r2SCAN+rVV10 gives a t-ZrO$_2$ (001) slab in vacuum (P42/nmc, 6 cation layers) (indexed on a 3.6 × 3.6 × 5.2 Å cell, with 1 HF taken up on each face per 26 Å² cell) (remark: not checked against measurements; the film left that phase as it relaxed, and what it became depends on the search) a spacing between cation layers 1 and 2 (counted from the surface, mean of both faces) of 2.642 Å, a spacing between cation layers 2 and 3 (counted from the surface, mean of both faces) of 2.639 Å and a spacing between cation layers 3 and 4 (counted from the surface, mean of both faces) of 2.637 Å.
r2SCAN+rVV10 gives a slab model of the orthorhombic Pca21 HfO$_2$ (011) surface (free-standing, 8 cation layers) (polar axis c, 1×2 cell, with 3 × (OH⁻ added on the positive face and H⁺ added on the negative face) per 74 Å² cell) (remark: not checked against measurements; it may have no barrier to the lower form; only metastable) a spacing between cation layers 1 and 2 (counted from the polarization's positive face) of 1.520 Å, a spacing between cation layers 2 and 3 (counted from the polarization's positive face) of 1.900 Å, a spacing between cation layers 3 and 4 (counted from the polarization's positive face) of 1.734 Å, a spacing between cation layers 4 and 5 (counted from the polarization's positive face) of 1.792 Å, a spacing between cation layers 5 and 6 (counted from the polarization's positive face) of 1.772 Å and a spacing between cation layers 6 and 7 (counted from the polarization's positive face) of 1.818 Å.
r2SCAN+rVV10 predicts that a free-standing β-Ga$_2$O$_3$ ($\bar{2}$01) slab (C2/m phase) with 6 cation layers (indexed on a 12.2 × 3.0 × 5.8 Å cell, 2×1 cell, with 2 HCl taken up on each face per 45 Å² cell) (remark: not checked against measurements) has a spacing between cation layers 1 and 2 (counted from the surface, mean of both faces) of 1.889 Å, a spacing between cation layers 2 and 3 (counted from the surface, mean of both faces) of 2.845 Å and a spacing between cation layers 3 and 4 (counted from the surface, mean of both faces) of 1.843 Å.
r2SCAN+rVV10 predicts that a free-standing (01-11) film of 8 cation layers cut from hexagonal (P-3m1) La2O3 (indexed on a 3.9 × 3.9 × 6.1 Å cell, bare) (remark: not checked against measurements) has a spacing between cation layers 1 and 2 (counted from the surface, mean of both faces) of 2.922 Å, a spacing between cation layers 2 and 3 (counted from the surface, mean of both faces) of 2.992 Å, a spacing between cation layers 3 and 4 (counted from the surface, mean of both faces) of 2.962 Å and a spacing between cation layers 4 and 5 (counted from the surface, mean of both faces) of 2.972 Å.
r2SCAN+rVV10 gives a slab model of the orthorhombic Pca21 Hf$_{0.5}$Zr$_{0.5}$O$_2$ (100) surface (free-standing, 4 cation layers) (polar axis c, Hf and Zr in alternate planes, in-plane lattice relaxed, with areas as cut, bare, faces named by its polarization as cut) (remark: not checked against measurements; the film left that phase as it relaxed, and what it became depends on the search) a spacing between cation layers 1 and 2 (counted from the polarization's positive face) of 2.452 Å, a spacing between cation layers 2 and 3 (counted from the polarization's positive face) of 2.766 Å and a spacing between cation layers 3 and 4 (counted from the polarization's positive face) of 2.452 Å.
r2SCAN+rVV10 gives the 6-cation-layer free-standing (001) slab of C2/m θ-Al$_2$O$_3$ (indexed on a 11.8 × 2.9 × 5.6 Å cell, 2×1 cell, with 3 H2O taken up on each face per 34 Å² cell) (remark: not checked against measurements; some molecules are loosely bound and turn easily; sensitive to the arrangement of H) a spacing between cation layers 1 and 2 (counted from the face with the higher vacuum level) of 2.609 Å, a spacing between cation layers 2 and 3 (counted from the face with the higher vacuum level) of 2.840 Å, a spacing between cation layers 3 and 4 (counted from the face with the higher vacuum level) of 2.606 Å, a spacing between cation layers 4 and 5 (counted from the face with the higher vacuum level) of 2.840 Å and a spacing between cation layers 5 and 6 (counted from the face with the higher vacuum level) of 2.610 Å.
r2SCAN+rVV10 gives brookite TiO$_2$(100) (Pbca, free-standing slab, 6 cation layers) (indexed on a 9.2 × 5.4 × 5.1 Å cell, with 1 × (O replaced by 2 F) on each face per 28 Å² cell) (remark: not checked against measurements) a spacing between cation layers 1 and 2 (counted from the surface, mean of both faces) of 2.336 Å, a spacing between cation layers 2 and 3 (counted from the surface, mean of both faces) of 2.217 Å and a spacing between cation layers 3 and 4 (counted from the surface, mean of both faces) of 2.347 Å.
r2SCAN+rVV10 predicts that a free-standing GeO$_2$(110) thin film (rutile, P42/mnm, 4 cation layers) (at -2% biaxial strain, bare) (remark: not checked against measurements) has a spacing between cation layers 1 and 2 (counted from the surface, mean of both faces) of 3.152 Å and a spacing between cation layers 2 and 3 (counted from the surface, mean of both faces) of 3.172 Å.
r2SCAN+rVV10 gives a free-standing (110) film of 4 cation layers cut from rutile (P42/mnm) SnO2 (2×1 cell, with 1 NH3 taken up on each face per 43 Å² cell) (remark: not checked against measurements) a spacing between cation layers 1 and 2 (counted from the surface, mean of both faces) of 3.388 Å and a spacing between cation layers 2 and 3 (counted from the surface, mean of both faces) of 3.358 Å.
r2SCAN+rVV10 predicts that the 6-cation-layer free-standing (10$\bar{1}$0) slab of hexagonal wurtzite ZnO (P63mc) (2×1 cell, with 1 × (O replaced by 2 F) on each face per 34 Å² cell) (remark: not checked against measurements) has a spacing between cation layers 1 and 2 (counted from the surface, mean of both faces) of 2.809 Å, a spacing between cation layers 2 and 3 (counted from the surface, mean of both faces) of 2.794 Å and a spacing between cation layers 3 and 4 (counted from the surface, mean of both faces) of 2.798 Å.
r2SCAN+rVV10 predicts that a free-standing (110) film of 3 cation layers cut from zinc blende (F-43m) GaN (indexed on a 4.5 × 4.5 × 4.5 Å cell, bare) (remark: not checked against measurements) has a spacing between cation layers 1 and 2 (counted from the surface, mean of both faces) of 1.433 Å.